{"formula": "CH2C(C)CCHCHC/Ru(0001)", "xc": "r2SCAN+rVV10//rev-vdW-DF2", "remark": "the same calculation in rev-vdW-DF2 missed its lab check", "energy of formation from CH4(g) and H2(g) [eV]": 7.45}
{"formula": "N on O's site in amorphous Ga2O3", "case": "at an O site originally bonded to Ga at 1.85 Å, Ga at 1.85 Å, Ga at 1.96 Å, Fermi level at the conduction band minimum, against ½N2 and ½O2", "xc": "HSE", "remark": "a learned potential made the glass; not checked against measurements, and a related check on crystals missed; one site in one model", "defect formation energy E^f[X^q] for q = +1 [eV]": 6.56, "defect formation energy E^f[X^q] for q = -1 [eV]": 3.81}
{"formula": "CCHCHC adsorbed on the Rh(111) surface precovered with 3.0 × 10^14 I atoms/cm²", "case": "1.01 nm² cell", "xc": "r2SCAN+rVV10//rev-vdW-DF2", "remark": "the same calculation in rev-vdW-DF2 missed its lab check on clean surfaces; the slab's lower magnetic state isn't used", "energy of formation from CH4(g) and H2(g) [eV]": 4.54, "adsorption energy relative to that on the clean surface (positive = destabilized) [eV]": 0.20}
{"formula": "AlH3Br/W(110)", "xc": "r2SCAN+rVV10//rev-vdW-DF2", "remark": "the same calculation in rev-vdW-DF2 missed its lab check", "formation energy (reference species: Al(s), HBr(g), H2(g)) [eV]": -4.58}
{"formula": "SiH2OC(CH3)(CHC(CH3)(O)) adsorbed on Ir(111)", "xc": "r2SCAN+rVV10//rev-vdW-DF2", "remark": "the same calculation in rev-vdW-DF2 missed its lab check; a pose with a barely broken bond is lower; some starts fell apart, so it may be short-lived", "energy of formation from CH4(g), H2O(g), SiH4(g) and H2(g) [eV]": 2.48}
{"formula": "hole-induced peroxide defect (self-trapped holes, net charge +2) in amorphous In-Ga-Zn oxide of atomic ratio In:Ga:Zn = 4:1:1", "case": "on atoms within a few Å of an O site at the top of the valence band, originally bonded to Ga at 1.83 Å, Zn at 1.94 Å, Zn at 2.10 Å, In at 2.17 Å, Fermi level at the conduction band minimum, against the perfect film", "xc": "r²SCAN", "remark": "a learned potential made the glass; not checked against measurements, and a related check on crystals missed; one site in one model", "defect formation energy E^f[X^q] for q = +2 [eV]": 2.31}
{"formula": "Al(CH3)Cl adsorbed on Ni(111)", "xc": "optB88-vdW//rev-vdW-DF2", "remark": "the same calculation in rev-vdW-DF2 missed its lab check; some starts fell apart, so it may be short-lived", "E_f (vs. Al(s), CH4(g), HCl(g), H2(g)) [eV]": -2.32}
{"formula": "SiI3/Mo(110)", "xc": "optB88-vdW//rev-vdW-DF2", "remark": "the same calculation in rev-vdW-DF2 missed its lab check; some starts fell apart, so it may be short-lived", "ΔE_form with HI, SiH4 and H2 gases as the energy reference [eV]": -4.63}